Computed values

Mg5HgO6 (space group P2/m) / DFT (PBE) / mean Hg-site bond distance (CN = 6) 2.368 angstrom
Pb6Hg2S3Se5 (space group Pm) / DFT (r2SCAN) / mean Hg-site bond distance (CN = 6) 3.106 angstrom
Li3HgB4C4 (space group P2/m) / DFT (PBE) / mean Hg-site bond distance (CN = 6) 2.751 angstrom